Calculated properties

Calculations on the P-for-Si substitution at plane 3, site 1 (4-fold coordinated by Si) in a-Ti0.33Si0.67-on-Si contact sample 1 with PET-MAD (a learned potential, unrelaxed) yield a ΔE_seg (bulk reference) of -0.2 eV.
Calculations on the Ru (10-13) grain boundary with O segregated to interstitial sites 1 and 3 with PET-MAD (a learned potential) yield a mean segregation energy ΔE_seg per point defect of -1.48 eV, a grain boundary energy of -1.51 J/m2 and a GB excess volume of 0.900 Å.
With PET-MAD (a learned potential), we obtain for O hopping along Si³⁺-O-Si³⁺ at a Si(111)/SiO2 interface, model A (across 36: Si-O-Si 152°) a reaction energy ΔE for the diffusion step of -0.000122 eV and a migration barrier height ΔEm of 0.772 eV.
Calculations on the Cu Σ5(310) GB with interstitial S (site 1) in a 2× supercell with PET-MAD (a learned potential, grain ang: 18, relaxed ang: 12) yield a mean segregation energy ΔE_seg per point defect of -0.52 eV, a grain boundary energy of 0.747 J/m2 and a GB excess volume of 0.571 Å.
With LDA (SIESTA, on a learned potential's structure, single-ζ), we obtain for the ruthenium (10-11) grain boundary co-doped with fluorine (interstitial site 1) and silicon (tight substitutional site) a specific resistance γR of 0.9497 fΩ m².
With PET-MAD (a learned potential), we obtain for the O-covered Nb–W–Nb(110) surface under a strain of +2% a ΔE_ads(O, θ = 1/4 ML) of -5.67 eV, a ΔE_ads(O, 1/4 → 1/2 ML) of -5.61 eV, an energy of adsorption of additional oxygen from 1/2 up to 1 monolayer coverage of -5.07 eV and a perpendicular stretch frequency ν⊥ of O adatoms at 1/4 ML of 472 cm-1.
Calculations on a Σ27(115) grain boundary in Co with B for its tight atom with PET-OMATPES (a learned potential, grain ang: 16, relaxed ang: 12) yield a mean segregation energy ΔE_seg per point defect of -1.77 eV and a GB excess volume of 0.368 Å.
With a tunnelling model on r2SCAN (VASP, relaxed), we obtain for Se for Si in the film (site 7, with 6 Ti and 2 Si as neighbours) at a contact of amorphous Ti0.50Si0.50 on Si, sample 8 a log₁₀[ρc/(Ω cm²)] of -9.22.
Calculations on form 2 of the Σ13(510) CSL boundary in Cu with PET-MAD (a learned potential, grain ang: 20, relaxed ang: 15) yield a grain boundary energy of 1.04 J/m2 and a GB excess volume of 0.306 Å.
Calculations on the O-covered Re–Ru–Re(0001) surface under a strain of +2% with HSE06 (our DFT code) yield a ΔE_ads(O, θ = 1/4 ML) of -3.96 eV, a ΔE_ads(O, 1/4 → 1/2 ML) of -3.70 eV, an energy of adsorption of additional oxygen from 1/2 up to 1 monolayer coverage of -3.26 eV and a Δφ(θ = 1/4 ML) of 0.14 eV.
With r2SCAN (VASP, relaxed, force limit: 0.01), we obtain for the Al-doped a-Ti0.50(Si,Ge)0.50/Si0.5Ge0.5 contact (sample 9, dopant on Ge site 3 in plane 5, with 3 Ge and 1 Si neighbors) a ΔE_seg (bulk reference) of -0.276 eV, a ΔSBH for electrons of 0.995 eV and a ΔV on dopant incorporation of -2.44 Å³.
Calculations on O_ads on Nb(110) (O2 dose 2 L, dosing temperature 600 K) with the mean of r2SCAN and BEEF-vdW yield an Ead of the most recently adsorbed O atoms of -4.75 eV and an adsorption energy averaged over all adsorbed O atoms of -4.82 eV.
With RPA (GPAW), we obtain for oxygen on Zr(0001) at -1.3% strain a ΔE_ads(O, θ = 1/4 ML) of -6.02 eV, a ΔE_ads(O, 1/4 → 1/2 ML) of -5.91 eV and an energy of adsorption of additional oxygen from 1/2 up to 1 monolayer coverage of -5.44 eV.
With LDA (SIESTA, unrelaxed, basis: double-ζ polarised, transmission mesh ang: 130), we obtain for the Mo Σ3(111) grain boundary a specific resistance γR of 0.7544 fΩ m².
Calculations on a Σ5(310) grain boundary in Cu with C in hole 3 with r2SCAN yield a mean segregation energy ΔE_seg per point defect of -0.876 eV, a grain boundary energy of 0.274 J/m2, a GB excess volume of 0.516 Å and a specific resistance γR of 0.6888 fΩ m².
With the mean of r2SCAN and BEEF-vdW, we obtain for O/Re(1 ML)/Pd(111) (ε = -4.9%) a ΔE_ads(O, θ = 1/4 ML) of -3.19 eV, a ΔE_ads(O, 1/4 → 1/2 ML) of -3.00 eV, an energy of adsorption of additional oxygen from 1/2 up to 1 monolayer coverage of -2.68 eV, a Δφ(θ = 1/4 ML) of 0.03 eV, a perpendicular stretch frequency ν⊥ of O adatoms at 1/4 ML of 569 cm-1 and a ΔE_swap of the top two layers with O adsorbed of 0.70 eV/atom.